Calculated properties

HI oxidative addition at Ir(Me-amd)(CO)2 forming IrH(Me-amd)I(CO)2 in the gas phase, Me-amd: N,N'-dimethylacetamidinate | transition-state theory with Eckart tunneling on ωB97M-V//ωB97X-D3(BJ) (remark: this method missed its lab check on rates; overstated, as the saddle lies below the reactants; may be far slower at low pressure) | log10 of the reaction probability per collision (100 °C, high-pressure limit) -4.9 | log10 of the reaction probability per collision (200 °C, high-pressure limit) -4.9 | log10 of the reaction probability per collision (300 °C, high-pressure limit) -4.8 | log10 of the reaction probability per collision (400 °C, high-pressure limit) -4.8